β-Ga2O3, C on the O site (C_O), on the O site with 4 Ga neighbours at a mean 2.01 Å, net spin 1 μB at charge -1 and 0 μB at charge -2, in a metastable form at charge -1
functional: HSE06
remark: the host also self-traps holes; such barriers missed their lab check, and real ones can be far lower
activation barrier for capture of a hole at charge -2, Marcus model: 1.10 eV

beta-Si3N4 (P63/m, No. 176), C on the N site (C_N), on the N site with 3 Si neighbours at a mean 1.74 Å, net spin 1 μB at charge 0 and 0 μB at charge -1, in a metastable form at charge 0
functional: HISS
remark: such barriers missed their lab check, and real ones can be far lower
activation barrier for capture of a hole at charge -1, Marcus model: 0.85 eV

alpha-quartz SiO2 (P3221, No. 154), Ir on the Si site (Ir_Si), net spin 2 μB at charge +1 and 3 μB at charge 0, in a metastable form at charge +1
functional: DD-r2SCAN
remark: such barriers missed their lab check, and real ones can be far lower
activation barrier for capture of a hole at charge 0, Marcus model: 0.43 eV

m-HfO2, C–H complex (C_O–H_i), on the O site with 4 Hf neighbours at a mean 2.20 Å, net spin 1 μB at charge -2 and 0 μB at charge -3
functional: HSE06
remark: one charge is never the lowest (negative U); the pair isn't bound at some charges; the host also self-traps holes; such barriers missed their lab check, and real ones can be far lower
activation barrier for capture of a hole at charge -3, Marcus model: 1.24 eV

Si, Pt–Na complex (Pt_Si–Na_i), net spin 0 μB at charge +1 and 1 μB at charge 0
functional: DD-r2SCAN
remark: the spin is unsure; the carrier changes its orbital on the way; such barriers missed their lab check, and real ones can be far lower
Marcus barrier for electron capture in charge state +1: 0.46 eV

4H-SiC, Au on the Si site (Au_Si), on the hexagonal site of Si, net spin 2 μB at charge -1 and 1 μB at charge -2
functional: HSE06
remark: such barriers missed their lab check, and real ones can be far lower
Marcus barrier for electron capture in charge state -1: 0.53 eV

GaN, Si on the N site (Si_N), net spin 1 μB at charge +4 and 0 μB at charge +3, in a metastable form at charge +4
functional: DD-r2SCAN
remark: it has rearranged away from the named sites; one charge is never the lowest (negative U); the same atoms are lower as another defect; an unsure charge correction; such barriers missed their lab check, and real ones can be far lower
Marcus barrier for electron capture in charge state +4: 1.64 eV
classical hole capture barrier at charge +3 from the configuration coordinate diagram: 0.03 eV
activation barrier for capture of a hole at charge +3, Marcus model: 0.02 eV